Q: What does r²SCAN ΔSCF on r²SCAN+rVV10 geometries give for a surface O atom (bonded to Si, and to Hf of the adsorbate; 0.3 Å below the adsorbate-free surface's top heavy atom) beside the adsorbed product of the step O-HfBr3* + NH3 → O-HfBr2(NH2)* + HBr (earlier: HfBr4 binds at O-H and loses Br as HBr) on α-cristobalite SiO₂(101) surface with 4.9 single silanol groups per nm² (coverage 0.61 × 10¹⁴ cm⁻²) (remark: its lab check passed, but had no case like this; the product may have lower forms)?
A: The core-level O 1s binding energy (from the vacuum level of the adsorbate-free surface, calibrated to one measured line) is 537.15 eV, the core-level O 1s binding-energy shift (relative to the substrate's own line) is -0.83 eV, the initial-state part of the O 1s shift (relative to the substrate's own line) is -0.15 eV and the final-state (screening) part of the O 1s shift (relative to the substrate's own line) is -0.68 eV.